Simulation summary

crystal, space group, system, theory, result
L21 Au2HfIn, -, -, "the Boltzmann equation for a metal (r2SCAN, scaled by Ziman's formula, with PBEsol's spin-orbit correction)", "phonon-limited resistivity at 77 K from the Ziman formula (r2SCAN, including any spin-orbit correction) 5.18 μΩ-cm"
PdS2, C2/c, (10-1) face, DFT (r2SCAN), ionisation energy 5.45 eV
In3PtSr2, Cm, -, DFT-PBEsol, "electrical resistivity due to phonon scattering at 300 K along the least resistive direction 25.78 μΩ-cm; ratio of the resistivity along the least conductive direction to that along the most conductive 2.51; Ziman resistivity ρe-ph at T = 77 K 7.29 μΩ-cm; relative temperature coefficient of the electron-phonon resistivity, d(ln ρ)/dT, at 300 K 0.342 % per K; Drude scattering time τ at 300 K 13.8 fs; ħω_p (PBEsol) 3.25 eV"
Au3Te4Ti, P2/m, -, r2SCAN+rVV10, ρ 9.09 g/cm^3; energy above the convex hull of competing phases 159 meV/atom; E_coh 3.45 eV/atom; DOS at the Fermi level 0.58 per eV per atom
ilmenite-type CuVO3, R-3, "temperature: 300, bands: hse06, doping: 19", "Boltzmann transport with scattering in proportion to the density of states (r2SCAN's bands fitted to HSE06's, with spin-orbit coupling)", Seebeck coefficient at 300 K and an electron concentration of 10¹⁹ cm⁻³ (scattering rate proportional to the DOS) -480 μV K⁻¹; Seebeck coefficient α at nh = 10¹⁹ cm⁻³ and T = 300 K with relaxation time τ ∝ 1/DOS 559 μV K⁻¹
Mn4Si2Tb, P42/mnm, "double counting: fixed, bands: r2scan, kelvin: 600, wavelength: 5000", "r2SCAN+DMFT at 600 K with a fixed double counting, paramagnetic, from the conductivity under 0.5 eV", effective plasma frequency ωp from the DMFT optical spectral weight below 0.5 eV 3.42 eV
GaO3Pr, Pnma, -, DFT (r2SCAN), ΔHf -2.90 eV/atom
Ga2Sm3Sn3, Cmcm, -, linear response in r2SCAN, EPC constant λ calculated with r2SCAN 0.30
Cu2MgSnTe4, I-42m, -, r2SCAN+rVV10, ρ 5.48 g/cm^3; energy above the convex hull of competing phases 28 meV/atom; E_coh 3.28 eV/atom
BaFe4Mn2O11, P63/mmc, -, r2SCAN+U, ΔHf -1.92 eV/atom
Cd2InMo3Se8, R-3m, -, DFT (r2SCAN), ρ 5.99 g/cm^3; energy above the convex hull of competing phases 152 meV/atom; E_coh 3.54 eV/atom
Sc10In3Te3, P-62m, -, DFT (r2SCAN), net magnetic moment μ 0.00 μB/atom
CaCrNiO9P2, Pnma, -, r2SCAN+U, ρ 3.57 g/cm^3; energy above the convex hull of competing phases 6 meV/atom
BaC4O4, I4/mcm, -, "a photodiode's simulation (drift-diffusion, with HSE06's gap and AMSET on r2SCAN's bands)", photodiode f_3dB 0.219 GHz; product of 3 dB bandwidth and QE 0.22 GHz; saturation current density J_sat 17.5 A/cm²; photodiode quantum efficiency (QE) at 213 nm 100 %
Ge2RuY3, Pnma, -, "r2SCAN, from the Fermi surface", mean plasma energy ħω_p 1.48 eV
corundum-type Mg4O9Ta2, -, -, Boltzmann equation in the hybrid HSE06, "wave-like tunneling fraction of κL at 300 K from the Boltzmann transport equation with HSE06 7.68 %; ratio of κL along the most conductive direction to that along the least conductive at 300 K (Boltzmann transport, HSE06) 1.14; lattice contribution to the thermal conductivity at 300 K, minimized over direction (Boltzmann equation, HSE06 hybrid functional) 6.86 W/(m·K); mean frequency-normalised phonon linewidth at 300 K from HSE06 Boltzmann transport 1.73 %; orientationally averaged κph at T = 300 K from the BTE with HSE06 force constants 7.19 W/(m·K); HSE06 mean lattice thermal conductivity κ_lat at 300 K including boundary scattering in 20 nm grains 2.58 W/(m·K)"